Calculated properties

Formula  Symmetry  System  Method  Remark  Result
Al2Ga3As4Sb (010) surface  #44  slab thickness = 6.2 Å  PBE  -  average nearest-neighbour interatomic distance 2.501 Å; slab thickness between the outermost nuclei 4.895 Å; min. internuclear distance 2.465 Å
La3Sc  P63/mmc  -  PBE  -  density of states N(E) averaged over approximately EF ± 0.2 eV 1.422 states/eV per atom
ZrSSe  #156  nanosheet, 2 layers thick  rev-vdW-DF2  -  CBM effective mass 0.42 m_0
ZnCdS2 (11-20) surface  #156  slab thickness = 5.9 Å  PBEsol  -  specific surface energy 0.41 J m-2
Sn8AuPd (010) surface  #21  slab thickness = 17.4 Å  PBE  doubtful  density of states N(E) averaged over approximately EF ± 0.2 eV 0.440 states/eV per atom
BiMnSbTe4  #160  nanosheet, 2 layers thick  LDA  doubtful  valence band maximum below the vacuum level 4.54 eV
Ti2PtAu  P4/mmm  neutral Pt-on-Ti antisite, 32-atom cell  LDA  -  density of states N(E) averaged over approximately EF ± 0.4 eV 1.072 states/eV per atom
GaAl4P2Sb3  R3m  -  PBE+D3  -  hole effective mass (harmonic mean over directions) 0.195 m_0
cesium hexaiodostannate(IV) double perovskite (111) surface  -  slab thickness = 6.7 Å  PBE+D3  -  electron affinity 5.17 eV
gallium(III) arsenide (GaAs)  -  Sn(As) defect, 1/16 substitution  PBE  doubtful: it includes the strain energy of another functional's geometry  substitutional energy 1.48 eV
MoRu  P-6m2  (11-20) surface, 5.5 Å film  PBE  -  average nearest-neighbour interatomic distance 2.592 Å; slab thickness between the outermost nuclei 3.792 Å; min. internuclear distance 2.585 Å
trimagnesium diphosphide (Mg3P2)  #164  (11-20) surface, slab thickness = 10.3 Å  vdW-DF-cx  -  valence band maximum below the vacuum level 4.25 eV